Q: What does r2SCAN ΔSCF give for an O atom (neighbours Ga at 1.83 Å (which has 4 O), Zn at 1.93 Å (4 O), Zn at 1.98 Å (5 O); 3.64 Å from the defect) at an O vacancy holding one H (charge -1; as H on metal; the missing O was bonded to 1 In, 1 Ga and 1 Zn; nearest metals Ga at 1.4 Å, In at 1.7 Å, Zn at 2.2 Å, Zn at 3.3 Å and In at 3.5 Å) in amorphous InGaZnO4 (a-InGaZnO4) (remark: not checked against measurements; a learned potential made the glass; metals trap two of the electrons, and in HSE06 such forms are almost never as stable as charge +1; without the cell's charged background, about 0.2 eV higher per unit of positive charge)?
A: The O 1s BE shift vs. mean O BE of the defect-free film is -0.21 eV.